Calculated properties

MACE-MPA-0 (machine-learned potential) predicts that Co$_{5}$Ni$_{3}$SiGe$_{3}$ in P3m1 has a heat of formation of -0.23 eV per atom.
MACE-MPA-0 (machine-learned potential) gives SnGeSiSe$_{6}$ in P2 (under biaxial strain of +0.8% in the (100) plane) a strain energy E$_{s}$ of 0.589 meV/atom and a mean in-plane stress (negative in compression) of 0.305 GPa.
DFT-PBEsol predicts that Co$_{2}$NiPtGe$_{2}$Si$_{2}$ in Pmm2 has a magnetic moment of 0.06 μ_B/atom.
PBE+D3(BJ) gives AuGaSSe in Pmm2 a DOS within ~0.2 eV of E$_{F}$ of 0.150 states/eV per atom and a Fermi-surface average of v$_{F}$ of 3.262 10⁵ m/s.
rSCAN predicts that CuS2 in Pa-3 has a DOS within ~0.4 eV of E$_{F}$ of 0.499 states/eV per atom.
GLLB-SC gives Li$_{2}$TaNbO$_{6}$ in R3 (+4.5% [1$\bar{1}$00]/[11$\bar{2}$0] shear strain) an electron effective mass of 1.19 mₑ.
DFT-PBE predicts that InGa$_{2}$Al$_{2}$As$_{5}$ in Cm (under biaxial strain of +2% in the (001) plane, other dimensions fixed) (remark: doubtful: the gap is so narrow that the bands may be inverted) has a hole effective mass (harmonic mean over directions) of 0.067 mₑ.
DFT-PBE predicts that W6Cr7 in R-3m (+1.5% biaxial strain in the (0001) plane) has a strain energy E$_{s}$ of 9.478 meV/atom and a mean in-plane stress (negative in compression) of 7.342 GPa.
MACE-MPA-0 (machine-learned potential) predicts that CeRhZn2In3 in P-4m2 has an elastic constant C$_{44}$ of 47.03 GPa.
RPBE predicts that AlB$_{2}$As$_{3}$ in Cmc2$_{1}$ (16 GPa) has a DOS within ~0.4 eV of E$_{F}$ of 0.051 states/eV per atom.
DFT-PBEsol predicts that CdZn$_{3}$S$_{3}$Se in Pm has a low-frequency dielectric constant of 9.4.
DFT-PBEsol gives ordered Cd$_{0.5}$Zn$_{0.5}$O in P$\bar{4}$m2 (under biaxial strain of -1.2% in the (001) plane) a strain energy E$_{s}$ of 0.939 meV/atom and a mean in-plane stress (negative in compression) of -0.845 GPa.
DFT (r2SCAN) predicts that LiV2O5 in Pmmn has a maximum spin magnetic moment on a single atom of 0.575 μ_B.
DFT-PBE predicts that a 2D form of Sn$_{2}$PtS$_{4}$Se$_{2}$ (isotropic in-plane strain of +0.8%) has a calculated electronic band gap of 1.50 eV.
DFT-PBE gives PbCdSeTe in R3m (6 GPa) (remark: without LO-TO splitting) an ω$_{max}$(Γ) of 144 cm^-1.
DFT-PBE predicts that α-tungsten trioxide in P4/nmm (remark: doubtful) has a d$_{min}$(W–first shell) of 1.769 angstrom.